DFT results

compound  space group  case  functional  remark  isotropic hyperfine coupling A_iso of the ⁷³Ge nucleus [MHz]  b(⁷³Ge) (hyperfine tensor with A∥ = a + 2b) [MHz]
germanium  -  Y substitutional, at the measured lattice, charge 0, spin 1/2, about C3v symmetry, nucleus: Ge with 3 Ge at 2.51 to 2.52 Å and 1 Y at 3.58 Å, with the most spin  DD-PBE0 on HSE06 geometries  this charge is never the stable one; probably depends on the cell's size; sensitive to the k-mesh; the isotropic part lacks core polarization  -176  -5.32
β-gallia  -  complex formed by a N-on-O substitution and a Ge-on-Ga substitution, charge +1, spin 1/2, on the Ga site with 4 O at a mean 1.84 Å and the O site with 3 Ga at a mean 1.87 Å, about C1 symmetry, nucleus: Ge with 3 O at 1.76 to 1.77 Å and 1 N at 1.83 Å, part of the defect, 1.83 Å from the atom with the most spin  PBEsol on HSE06 geometries  the isotropic part lacks core polarization  17.9  0.40
alpha-aluminium oxide  R-3c  complex formed by a Hf-on-Al substitution and a Ge-on-Al substitution, charge -1, spin 1/2, about C3 symmetry, nucleus: Ge with 3 O at 2.01 Å, part of the defect and with the most spin  r2SCAN on HSE06 geometries  the isotropic part lacks core polarization  -167  -30.5
zinc-blende GeSi  -  interstitial Zn atom, an ordered alloy, charge +1, spin 1/2, about Td symmetry, nucleus: Ge with 4 Si at 2.40 to 2.47 Å and 1 Zn at 2.83 Å, 2.83 Å from the atom with the most spin, mean of 6 alike  DD-PBE0 on HSE06 geometries  the isotropic part lacks core polarization  -12.6  -0.38
tetragonal germanium oxide  -  vanadium-on-Ge substitution, charge -1, spin 1, about D2h symmetry, nucleus: Ge with 6 O at 1.84 to 1.92 Å, 3.44 Å from the atom with the most spin, mean of 4 alike  r2SCAN on HSE06 geometries  the isotropic part lacks core polarization  -5.91  -0.16